[HSE06 hybrid DFT] Co₃NiAl₆ [Amm2, orthorhombic]: electronic DOS in a window of about ±0.2 eV centered on the Fermi energy = 0.111 states/eV per atom, degree of spin polarisation around E_F = 54.47 %, maximum local spin moment = 1.407 μB
[DFT (PBEsol)] SrRhCoSnSi [Imm2, orthorhombic]: electronic DOS in a window of about ±0.2 eV centered on the Fermi energy = 0.409 states/eV per atom
[MS-B86bl] ScFe5 [P6/mmm], +4.5% shear strain between [1-100] and [11-20]: electronic DOS in a window of about ±0.2 eV centered on the Fermi energy = 0.869 states/eV per atom, degree of spin polarisation around E_F = 0.38 %, maximum local spin moment = 2.474 μB
[DFT (PBEsol)] TiP-type HfAs, +1% equibiaxial strain in (0001): electronic DOS in a window of about ±0.2 eV centered on the Fermi energy = 0.286 states/eV per atom, strain energy E_s = 2.078 meV/atom, avg. in-plane stress (+ = tension) = 1.731 GPa
[HSE06 hybrid DFT] Ni₃Te₄ [R3̄m, rhombohedral], at 5 gigapascals: electronic DOS in a window of about ±0.2 eV centered on the Fermi energy = 0.514 states/eV per atom
[PBEsol+D3] Au₂SnSb [P4/mmm, tetragonal], +1.6% strain along the [110] axis, no transverse cell relaxation: electronic DOS in a window of about ±0.2 eV centered on the Fermi energy = 0.456 states/eV per atom, Fermi-surface average of v_F = 11.13 10⁵ m/s
[r2SCAN meta-GGA] FePdS2 [P-6m2]: electronic DOS in a window of about ±0.2 eV centered on the Fermi energy = 0.550 states/eV per atom, Fermi-surface average of v_F = 3.860 10⁵ m/s, degree of spin polarisation around E_F = 29.29 %, maximum local spin moment = 2.590 μB
[r2SCAN meta-GGA] Ti₂CoPt₂CuAl₂ [P4̄m2, tetragonal], shear strain of +4.5% between the [001] and [100] directions (remark: not the ground state): electronic DOS in a window of about ±0.2 eV centered on the Fermi energy = 0.281 states/eV per atom, degree of spin polarisation around E_F = 13.18 %, maximum local spin moment = 1.707 μB
[HISS] Zn8AlGa [C2/m], -1% biaxial strain in the (001) plane: electronic DOS in a window of about ±0.2 eV centered on the Fermi energy = 0.233 states/eV per atom, avg. in-plane stress (+ = tension) = -1.569 GPa
[BEEF-vdW] Ir₃B₂ [Imma, orthorhombic], uniaxial strain ε = -1.5% along [001]: electronic DOS in a window of about ±0.2 eV centered on the Fermi energy = 0.369 states/eV per atom
[DFT-LDA] AuZn₂Ag [P4/mmm, tetragonal]: electronic DOS in a window of about ±0.2 eV centered on the Fermi energy = 0.239 states/eV per atom, Fermi-surface average of v_F = 13.67 10⁵ m/s, modulus of rigidity (Hill average) = 38.43 GPa, Young's modulus (Voigt–Reuss–Hill average) = 106.6 GPa, C11 = 169.8 GPa, C12 = 152.1 GPa
[DFT-LDA] KRuBi₂O₆ [R3, rhombohedral], -3.6% equibiaxial strain in (0001): electronic DOS in a window of about ±0.2 eV centered on the Fermi energy = 0.535 states/eV per atom, degree of spin polarisation around E_F = -19.04 %, maximum local spin moment = 0.350 μB
[MVS] CrNi₂AuN [P4/mmm, tetragonal] (remark: not the ground state): electronic DOS in a window of about ±0.2 eV centered on the Fermi energy = 0.601 states/eV per atom, degree of spin polarisation around E_F = -6.72 %, maximum local spin moment = 2.879 μB
[DFT (PBEsol)] Mn3Co5 [Pmm2], +4.5% biaxial strain in the (001) plane, other dimensions held (remark: doubtful): electronic DOS in a window of about ±0.2 eV centered on the Fermi energy = 1.373 states/eV per atom, degree of spin polarisation around E_F = 10.70 %, maximum local spin moment = 1.385 μB, strain energy E_s = 72.43 meV/atom, avg. in-plane stress (+ = tension) = 20.76 GPa
[WC] NbPt5Zn2 [I4/mmm]: electronic DOS in a window of about ±0.2 eV centered on the Fermi energy = 0.412 states/eV per atom
[rev-vdW-DF2] Cu₂MoCl₆ [R3̄, rhombohedral], -0.75% equibiaxial strain in (0001): electronic DOS in a window of about ±0.2 eV centered on the Fermi energy = 0.478 states/eV per atom, degree of spin polarisation around E_F = 99.99 %, maximum local spin moment = 1.746 μB, strain energy E_s = 0.749 meV/atom, avg. in-plane stress (+ = tension) = -0.539 GPa
[PBEsol+SOC] CrPt₆Cu [Fm3̄m, cubic], at 6 gigapascals: electronic DOS in a window of about ±0.2 eV centered on the Fermi energy = 1.044 states/eV per atom, maximum local spin moment = 2.268 μB, maximum on-site orbital magnetic moment (absolute value) = 0.075 μB
[r2SCAN+rVV10] Zr₂PdMn₃Al₂ [P3m1, trigonal]: electronic DOS in a window of about ±0.2 eV centered on the Fermi energy = 0.451 states/eV per atom, degree of spin polarisation around E_F = -30.88 %, maximum local spin moment = 3.878 μB
[DFT (PBEsol)] Mn₃Fe₂Pd₂ [R3m, rhombohedral], in the unit cell of Mn₃Fe₂Co₂: electronic DOS in a window of about ±0.2 eV centered on the Fermi energy = 1.324 states/eV per atom
[vdW-DF] BaAgInGa₂ [Imm2, orthorhombic]: electronic DOS in a window of about ±0.2 eV centered on the Fermi energy = 0.398 states/eV per atom
[rev-vdW-DF2] Ge2S2SeTe [Pm], +0.5% biaxial strain in the (100) plane: electronic DOS in a window of about ±0.2 eV centered on the Fermi energy = 0.324 states/eV per atom, strain energy E_s = 0.389 meV/atom, avg. in-plane stress (+ = tension) = 0.661 GPa
[DFT (PBEsol)] ordered Sn₀.₅Ge₁.₅Pb₃ [I4̄m2, tetragonal], -1.5% equibiaxial strain in (001): electronic DOS in a window of about ±0.2 eV centered on the Fermi energy = 0.184 states/eV per atom, strain energy E_s = 2.510 meV/atom, avg. in-plane stress (+ = tension) = -0.666 GPa
[DFT-LDA] Ag₂IrBr₆ [Fm3̄m, cubic]: electronic DOS in a window of about ±0.2 eV centered on the Fermi energy = 0.695 states/eV per atom
[SG4] LaAg₂Al₂ [I4/mmm, tetragonal]: electronic DOS in a window of about ±0.2 eV centered on the Fermi energy = 0.635 states/eV per atom